Simulation summary

free-standing Hf0.5Zr0.5O2 slab (parent phase: tetragonal P42/nmc, orientation: (100), cation layers: 8), hkl referred to a 3.6×3.6×5.2 Å cell, Hf/Zr alternating planes, each face with 1 × (2 N for 3 O) per 37 Å² by r2SCAN+rVV10 (remark: not checked against measurements) => bulk energy difference ΔE, parent phase minus monoclinic (P21/c) phase 94.5 meV per cation